| crystal | space group | case | method | remark | result |
|---|---|---|---|---|---|
| monoclinic ZrO2 | P21/c | N on O's site next to interstitial H, charge -1, spin 1/2, on the O site with 3 Zr at a mean 2.09 Å, about C1 symmetry, nucleus: Zr with 7 O at 2.09 to 2.27 Å, 3.3 Å from the atom with the most spin | HSE06 | not checked against measurements; this charge is never the stable one | quadrupole coupling eQVzz/h of ⁹¹Zr -16.0 MHz; field-gradient asymmetry η 0.32 |
| HZO (HfZrO4) | No. 7 | O_i–O_i pair, polar orthorhombic phase, Hf and Zr in alternate (001) planes, charge +1, spin 1/2, about C1 symmetry, nucleus: Zr with 7 O at 2.04 to 2.25 Å, 2.18 Å from the atom with the most spin | DD-PBE0 on HSE06 geometries | this charge is never the stable one | quadrupole coupling eQVzz/h of ⁹¹Zr -30.6 MHz; net spin on the atom (in its Voronoi cell) -0.003 electrons |